{"compound": "an extra Pt atom in amorphous HfO2", "system": "charge +1, mean over cells' lowest sites", "method": "r²SCAN", "remark": "this method missed its lab check; a learned potential made the glass", "distance from Pt to its nearest atom [Å]": 2.06}
{"compound": "cubic Si", "space_group": "Fd-3m, #227", "system": "platinum on the silicon site at the undissociated screw dislocation, Burgers vector 1/2⟨110⟩, line along ⟨110⟩, core structure: glide set, reconstructed with a double period, one defect per 15.4 Å of line", "method": "r²SCAN", "distance from Pt to its nearest atom (in the bulk, charge 0) [Å]": 2.33, "Löwdin charge of Pt (in the bulk, charge 0) [e]": 0.39, "relaxation volume (in the bulk, charge 0) [Å³]": -2.2}